Q: What does r2SCAN meta-GGA give for Cs2Na2Mg4Sb3As (I4mm)?
A: The mean electron effective mass is 0.19 m_e.

Task: estimate the HSE06 hybrid DFT result for hexagonal MgO3Pd (P6_3/mmc, hexagonal).
Answer: mean electron effective mass 1.36 m_e

Task: estimate the r2SCAN meta-GGA result for Cs2GeI4 (I4/mmm).
Answer: mean electron effective mass 0.16 m_e

Task: estimate the DFT-LDA result for As2S2Se (R-3m) (+1.5% biaxial strain in the (0001) plane).
Answer: mean electron effective mass 0.16 m_e

Q: What does HSE06 hybrid DFT give for cubic Na3Te4V (P-43m, cubic) (with the lattice vectors of Ag3VTe4)?
A: The mean electron effective mass is 1.66 m_e.

Task: estimate the DFT (PBEsol) result for rhombohedral Be2HgSe5Zn2 (R3m, rhombohedral) (+1.5% strain applied along the [11-20] axis).
Answer: mean electron effective mass 0.11 m_e

Q: What does HSE06+D3(BJ) give for triclinic C10H20MgO12 (P-1, triclinic) (at 1.5 GPa)?
A: The mean electron effective mass is 1.88 m_e.

Task: estimate the GLLB-SC result for tetragonal MgPb4SSe4 (I4/m, tetragonal).
Answer: mean electron effective mass 0.24 m_e